DFT results

Ga₂SnTe [I4̄2d, #122], gap: own, wavelength: 589, thickness: 500
functional: r²SCAN with independent particles and r²SCANh's gap, at long wavelengths
independent-particle refractive index in the long-wavelength limit: 3.756
long-wavelength birefringence in the independent-particle approximation: 0.071

VFeAs₂ [P2₁/m, #11], wavelength: 633, thickness: 10
functional: r²SCAN
minimum plasma energy over polarizations: 1.56 eV
intermediate principal plasma energy normalized to the largest: 0.99
reflectance at 633 nm: 47 %
plasmonic quality factor −ε1/ε2 at 633 nm: 0.00
CIELAB L*: 74
CIE a*: -1